Calculated properties

a-InGaZnO4 (low density, 5.53 g/cc), O atom (bonded to 2 In, 1 Ga and 1 Zn; 3.53 Å from the defect) at an O vacancy (charge +2; the missing O was bonded to 2 In and 2 Zn; nearest metals In at 2.0 Å, Zn at 2.5 Å, In at 2.6 Å, Zn at 3.1 Å and Zn at 3.3 Å) by r2SCAN (remark: such values missed their lab check; a learned potential made the glass; includes a lasting rearrangement of the glass) => ¹⁷O quadrupolar coupling constant C_Q -1.60 MHz, asymmetry parameter η of the electric field gradient tensor 0.89